With r2SCAN, we obtain for the point defect Cr<sub>Ti</sub> in tetragonal Pt<sub>9</sub>Ti<sub>2</sub>Zr (space group P4/mmm, no. 123) (substituted fraction x = 1/4) an energy of substitution of 2.02 eV.

With r2SCAN, we obtain for the (010) surface of La2PdGe2 (space group C2/m) (6.6 Å film) an electronic DOS in a window of about ±0.2 eV centered on the Fermi energy of 0.671 states/eV per atom.

Calculations on rhombohedral ordered Ta<sub>0.5</sub>Nb<sub>0.5</sub>VO<sub>3</sub> (space group R3, no. 146) with PBEsol+DMFT yield a largest long-lived d-shell local moment in the paramagnetic state of 2.294 μB and a highest instantaneous on-site magnetic moment of the d electrons of 2.553 μB.

With PBEsol, we obtain for a (100) slab of tetragonal BeCN<sub>2</sub> (space group I-4m2, no. 119) (8.9 Å thin film) a CBM depth below vacuum of 2.27 eV.

Calculations on the point defect v<sub>O</sub><sup>0</sup> (site 1 of 2) in triclinic Cl<sub>7</sub>Mo<sub>2</sub>O<sub>2</sub>Tl (space group P-1, no. 2) (relative to the pure elements, supercell of 24 atoms) with TM (remark: doubtful: it includes the strain energy of another functional's geometry) yield an E<sub>form</sub> of 4.01 eV.

Calculations on a (110) film of MnFeAl2 (about 8 Å thick, with Ru for the outermost Fe) with PBEsol+DMFT yield a largest long-lived d-shell local moment in the paramagnetic state of 2.998 μB and a highest instantaneous on-site magnetic moment of the d electrons of 3.246 μB.

Calculations on the point defect v<sub>Mo</sub><sup>0</sup> (next to 6 C) in trigonal C<sub>2</sub>CrMo<sub>3</sub>N<sub>2</sub> (space group P3m1, no. 156) (32 atoms per supercell) with TASK yield an electronic DOS in a window of about ±0.4 eV centered on the Fermi energy of 0.281 states/eV per atom.

Calculations on monoclinic BaBrClH (space group Pm, no. 6) with PBEsol yield a static dielectric constant ε<sub>0</sub> of 8.8.

Calculations on a neutral Cs interstitial in CsSrF3 (space group P4/mbm) (30-atom cell, from the pure elements) with vdW-DF2 (remark: doubtful: it includes the strain energy of another functional's geometry) yield an E<sub>form</sub> of 4.91 eV.

With PET-OMat-S (machine-learned potential), we obtain for tetragonal Mg<sub>2</sub>Rh<sub>2</sub>Zn (space group P4/mbm, no. 127) a mean atomic volume of 16.6 Å³/atom.

Calculations on rhombohedral Hf<sub>2</sub>Sc<sub>2</sub>Zr (space group R-3m, no. 166) with MACE-MPA-0 (machine-learned potential) yield a lowest zone-center optical phonon frequency (negative if imaginary) of 36.97 cm-1.

Calculations on an isolated sheet of orthorhombic ordered Hf<sub>0.75</sub>Ti<sub>0.25</sub>Bi (space group Pmmn, no. 59) (number of layers: 1) with r2SCAN+D3(BJ) yield a cleavage energy of 0.54 J m-2.